tetragonal As1 Gd5 Sb4 [I4/mmm, #139], in the Y₅AsSb₄ lattice by DFT (r2SCAN) -> DOS within ~0.2 eV of EF 0.101 states/eV per atom, spin polarization ratio near the Fermi energy 31.00 %, highest spin moment of any atom 6.796 μB
CsRb2InI6 [R3] by DFT-PBEsol -> arithmetic mean of the Voigt and Reuss shear moduli 2.77 GPa, Hill-averaged Young's modulus 7.56 GPa, stiffness matrix element C11 16.15 GPa, stiffness matrix element C12 10.93 GPa, stiffness matrix element C13 7.92 GPa
monoclinic F2 Nb1 O8 Ta1 Zr2 [P2, #3] by DFT-PBEsol -> polycrystalline transverse sound velocity 3.493 km s⁻¹, Debye temperature from elastic constants 492.5 K
BaTiAs2 [P63/mmc], +2.4% biaxial strain in the (0001) plane by HISS -> lowest zone-center optical phonon frequency (negative if imaginary) 66.29 cm⁻¹